Calculated properties

| formula | case | method | remark | result |
|---|---|---|---|---|
| chlorinated monoclinic HfO2(-111), with 9.2 Cl per nm² | ligand transfer Cl* + HI → I* + HCl, which hands I to a top Hf atom (originally bonded to 4 O and 3 Cl), 1.31 nm² cell | ωB97M-V//r2SCAN+rVV10 | r2SCAN+rVV10 missed its lab check on barriers; a lower path may exist; includes the strain of a crowded layer; the product has a lower form; the saddle may be that of another motion | overall barrier including desorption (largest rise from any state to a later one) 2.06 eV |
| non-crystalline In–Ga–Zn oxide with [In]:[Ga]:[Zn] = 2:1:1 | Ga atom (bonded to 4 O at 1.81 to 1.91 Å), quenched sample no. 8, free of defects | DFT-r2SCAN | such values missed their lab check; a learned potential made the glass | NQCC C_Q for Ga-71 -17.5 MHz; electric field gradient asymmetry parameter 0.84 |